compound & system & functional & remark & result \\
\hline
Ru(0001) with a quarter monolayer of atomic oxygen adsorbed at hcp hollows in a (2×2) arrangement & surface Ru atom (bonded to O and 9 Ru, and to Pt of the adsorbate; 1.1 Å below the adsorbate-free surface's top heavy atom; one of 2 alike) beside the adsorbed product of the step Pt(MeCp)Me3 → Pt(MeCp)Me2* + Me*, at a coverage of 0.99/nm² & PBEsol ΔSCF on r2SCAN+rVV10 geometries & its lab check passed, but had no case like this; the product may have lower forms & Ru 3d5/2 binding energy (referenced to the Fermi level, calibrated to one measured line) 280.19 eV; Ru 3d5/2 CLS relative to the substrate component 0.20 eV \\
bare RuAl(110) & surface Ru atom (bonded to H, 6 Al and 4 Ru; level with the adsorbate-free surface's top heavy atom; one of 2 alike) beside reacted AsH3 (split into AsH (on Al and Ru) and 2 × H (on Ru)), coverage 1.00 per nm² & r2SCAN ΔSCF on r2SCAN+rVV10 geometries & its lab check passed, but had no case like this; its calibration, in a metal, may not carry over; other products may be lower & Ru 3d5/2 binding energy (referenced to the Fermi level, calibrated to one measured line) 278.65 eV \\